Calculations on CdAlAsSe [R3m, no. 160] with HSE06+D3 yield a formation energy of -0.6 eV/atom.

With DFT (r2SCAN), we obtain for the (001) surface of Ga24Ge5O46(CO2) [P2/m] (remark: may be polar) a surface energy of 1.2 J/m2.

With DFT (r2SCAN), we obtain for Rb2CuF5 [P4/mmm] a bulk modulus of 29 GPa.

Calculations on LuTa3O9 [Pnma] with DFT (r2SCAN) yield a density of 9.61 g/cm³, an energy above competing phases of 21 meV/atom and a cohesive energy of 7.41 eV/atom.

With DFT (r2SCAN), we obtain for YW15Ru48 [Fmm2] (remark: with spin-orbit coupling) an energy above competing phases of 36 meV/atom.

With DFT (r2SCAN), we obtain for BaZn3ScGaO7 [P6_3mc, no. 186] a formation energy of -2.4 eV/atom.

Calculations on the (015) surface of ZnGaSnSb3 [Imm2] with r2SCAN+rVV10 yield a surface energy of 0.6 J/m2.

Calculations on LuBi16Sc15O48 [R3] with r2SCANh yield a calculated band gap of 4.3 eV.

With HSE06's gap, shifted by Allen-Heine-Cardona theory (r2SCAN) and a learned potential's expansion (of a structure that only it relaxed), we obtain for ScGa7N8 [Cm] a band gap at 300 K, with r2SCAN's phonons of 3.05 eV.

Calculations on ScZr4Te8 (scandium zirconium telluride) [R-3m, no. 166] with DFT (r2SCAN) yield a volume of 30 Å³/atom.

With hybrid DFT (HSE06), we obtain for Y15Ag16GaSe32 (yttrium silver gallium selenide) [P1, no. 1] a net magnetic moment of 0.0 μB/atom.

Calculations on Pd4Te (palladium telluride) [Fdd2, no. 43] with DFT (r2SCAN) yield a density of 11.09 g/cm³, an energy above competing phases of 49 meV/atom, a cohesive energy of 3.92 eV/atom and a states at Fermi level of 0.65 per eV per atom. When Pd4Te (primitive cubic) is measured, the density is 11.4 g/cm³ (pycnometry).

Calculations on intermetallic Pd8Pb [I4/mmm, no. 139] with DFT (r2SCAN) yield a formation energy of -0.1 eV/atom.

Calculations on ZrNb(PO4)3 [R3c] with hybrid DFT (HSE06) yield a net magnetic moment of 0.0 μB/atom.

Calculations on a (112) slab of ZrCoP (zirconium cobalt phosphide) [Pnma, no. 62] (no spin) with r2SCAN+rVV10 yield a surface energy of 2.4 J/m2.

Calculations on a (110) slab of PbBi2O6 (lead bismuth oxide) [P4_2/mnm, no. 136] with DFT (r2SCAN) yield a work function of 5.9 eV.

Calculations on a (100) slab of intermetallic CaPdHg5 [P4/mmm, no. 123] with DFT (r2SCAN) yield an adsorption energy of whole H2S in r2SCAN of -0.48 eV.

With an optimally tuned hybrid (PBE-based), we obtain for Zn3P2S8 [P-4n2, no. 118] a tuned share of exact exchange at short range of 32.1 % and a spread of the Wannier function that it's tuned on of 1.96 Å².

Calculations on calcium tellurite (CaTeO3) [P2_1, no. 4] with r2SCAN+rVV10 yield a net magnetic moment of 0.0 μB/atom.

With DFT (r2SCAN), we obtain for a (100) slab of intermetallic SrCu4Al2 [I4/mcm, no. 140] an adsorption energy of whole CH4 in r2SCAN of -0.18 eV.

With the study of adsorption in HSE06 (starting from r2SCAN's structures), we obtain for a (112) slab of HfTiAs (hafnium titanium arsenide) [I4/mmm, no. 139] an adsorption energy of H by HSE06 of -1.48 eV, an adsorption energy of N by HSE06 of -2.70 eV and an adsorption energy of H less that of N by HSE06 of 1.22 eV.

Calculations on a (101) slab of Cd2SnSiAs4 [I-4, no. 82] with r2SCAN+rVV10 (remark: may be polar) yield a surface energy of 0.8 J/m2.

Calculations on TbBi3Se6 (terbium bismuth selenide) [P2_1/m, no. 11] with r2SCAN+rVV10 (remark: 4f moments left out) yield a net magnetic moment of 0.0 μB/atom.

With DFT (r2SCAN), we obtain for intermetallic MgZr8 [Cmcm, no. 63] a net magnetic moment of 0.0 μB/atom.